Simulation summary

| crystal | symmetry | case | theory | result |
|---|---|---|---|---|
| Ta₂Te | P-3m1 | - | GGA-PBE | density of states within about 0.2 eV of the Fermi level 0.817 states/eV per atom |
| RuNi | P4/mmm | +1.5% shear strain between [001] and [100] | r2SCAN meta-GGA | density of states within about 0.2 eV of the Fermi level 1.218 states/eV per atom; mean Fermi velocity 4.096 10⁵ m/s; energy relative to the unstrained cell 1.569 meV/atom; shear stress 2.833 GPa |